Relaxed structures from a DFT study of these cases:
- bulk tetragonal (P4mm) PbTiO3; stress-free
- bulk bcc Fe; stress-free
- a shorted capacitor of tetragonal (P4mm) PbTiO3 (001) between Fe(001) electrodes; 17 cation planes thick, ending in TiO2, bcc Fe strained to fit the film, abrupt single-domain model

They can include metastable forms, forms that only their symmetry keeps from distorting, and reference structures, such as a clean host or a free molecule. Many lattices were held, and may come from another functional. Learned potentials proposed many of the starting structures, and made any amorphous part.

A periodic stack of film and electrode (14 Fe, 26 O, 8 Pb and 9 Ti atoms, net moment 37.4 μB), relaxed in r2SCAN+rVV10 with its third lattice vector free:
57
Lattice="3.8785 0 0 0 3.8785 0 0 0 46.0365" pbc="T T T"
Pb 0 0 0.164
O 1.939 0 1.79
O 0 1.939 1.79
Ti 1.939 1.939 2.106
O 1.939 1.939 3.889
Pb 0 0 4.311
O 1.939 0 5.936
O 0 1.939 5.936
Ti 1.939 1.939 6.249
O 1.939 1.939 8.03
Pb 0 0 8.449
O 1.939 0 10.073
O 0 1.939 10.073
Ti 1.939 1.939 10.385
O 1.939 1.939 12.167
Pb 0 0 12.586
O 1.939 0 14.212
O 0 1.939 14.212
Ti 1.939 1.939 14.523
O 1.939 1.939 16.307
Pb 0 0 16.719
O 1.939 0 18.346
O 0 1.939 18.346
Ti 1.939 1.939 18.652
O 1.939 1.939 20.44
Pb 0 0 20.843
O 1.939 0 22.476
O 0 1.939 22.476
Ti 1.939 1.939 22.772
O 1.939 1.939 24.569
Pb 0 0 24.941
O 1.939 0 26.586
O 0 1.939 26.586
Ti 1.939 1.939 26.849
O 1.939 1.939 28.669
Pb 0 0 28.991
O 1.939 0 30.674
O 0 1.939 30.674
Ti 1.939 1.939 30.839
Fe 1.939 0 32.672
Fe 0 1.939 32.672
Fe 0 0 34.209
Fe 1.939 1.939 34.152
Fe 1.939 0 35.677
Fe 0 1.939 35.677
Fe 0 0 37.19
Fe 1.939 1.939 37.185
Fe 1.939 0 38.704
Fe 0 1.939 38.704
Fe 0 0 40.183
Fe 1.939 1.939 40.222
Fe 1.939 0 41.736
Fe 0 1.939 41.736
O 1.939 0 43.661
O 0 1.939 43.661
Ti 1.939 1.939 44.021
O 1.939 1.939 45.804
